We ran PBE on the (110) face of cubic Fe1 Hf1 Se1 [F-43m] (t_film = 6.1 Å) (remark: doubtful) and found that its work function is 3.57 eV.